{"formula": "orthorhombic AuBaLaSe₂Te", "sg": "Cmcm", "xc": "r2SCAN+rVV10", "remark": "without LO-TO splitting", "highest-frequency Γ mode without LO–TO splitting [1/cm]": 167}